DFT results

| compound | space group | theory | direct optical absorption onset E_onset at 1 μm⁻¹ [eV] | calculated absorption onset relative to the band gap [eV] | direct optical absorption onset E_onset at 10 μm⁻¹ [eV] | direct absorption coefficient at 589 nm [per μm] | theoretical maximum power conversion efficiency of a 0.5 μm thick solar cell from direct absorption [%] |
|---|---|---|---|---|---|---|---|
| rhombohedral SrTi4As6O24 | R-3 | r2SCAN shifted to the HSE06 gap | 4.92 | 0.03 | 5.13 | 0.00 | 0.0 |
| orthorhombic ScKP2S6 | Fdd2 | r2SCAN+rVV10 shifted to the HSE06 gap | 3.81 | 0.03 | 3.83 | 0.00 | 0.2 |
| monoclinic C14H13NO4S | P21 | r2SCAN+rVV10 shifted to the HSE06 gap | 4.61 | 0.27 | 5.01 | 0.00 | 0.0 |
| RbTlCaCl4 | I4mm | r2SCAN shifted to the HSE06 gap with spin–orbit coupling | 5.04 | 0.01 | 5.14 | 0.00 | 0.0 |